Computed values

Within HSE06, neutral antisite Tl on the Pd sublattice in TlPdF3 in Pm-3m (40-atom host supercell, chemical potentials taken from the elemental phases) (remark: doubtful: it includes the strain energy of another functional's geometry) is found to have a formation energy of -3.5 eV.

Within HSE06, a (10-10) slab of Ta2IrAl3 in P63/mmc (film thickness 4.4 Å) is found to have a computed band gap of 0.0 eV.

The neutral Cl vacancy (site 2 of 2) in Fr2AsCl5 in I4mm (supercell size: 32 atoms) was studied in r2SCAN+rVV10, where its net spin moment of the cell equals 1 μB and its largest spin moment on one atom equals 0.352 μB.

Al incorporated on the Ge sublattice in K2Cu2GeS4 in P2/c (1 out of 4) was studied in r2SCAN, where its lattice constant a equals 7.099 Å, its lattice constant b equals 5.332 Å, its lattice constant c equals 11.05 Å, its mean distance from the doped site to its 4 nearest neighbours equals 2.265 Å and its change in volume per atom equals -0.261 %.

Na substituting for Si in ZrSiO4 in I41/amd (1 in 6) was studied in HSE06 (remark: doubtful: it includes the strain energy of another functional's geometry), where its substitution energy equals 12.8 eV.

Pt incorporated on the Ag sublattice (site 1 of 2) in Ag2HgGeTe4 in I-4 (1 out of 8) was studied in MACE-MPA-0+D3(BJ) (machine-learned potential), where its substitution energy equals 0.2 eV.

The (10-10) surface of Pt5Al in P-62m (8.3 Å film) was studied in WC, where its work function equals 5.4 eV.

Within PBEsol, the neutral Zn vacancy in LaAg3Zn2 in P6/mmm (36-atom host supercell, chemical potentials taken from the elemental phases) is found to have a formation energy of 1.1 eV.